DFT results

According to DFT-PBEsol, Ca2VO4 (I4/mmm) has a DOS near E_F (about ±0.2 eV) of 0.317 states/eV per atom, a spin polarization near the Fermi level of 81.43 %, a G_Hill of 86.56 GPa, a Hill Young's modulus E_H of 220.4 GPa, an elastic constant C11 of 305.1 GPa and an elastic constant C12 of 76.07 GPa. At the DFT-r2SCAN level, NbW7 (P4/mmm) (at 4 GPa) shows a DOS near E_F (about ±0.2 eV) of 0.340 states/eV per atom.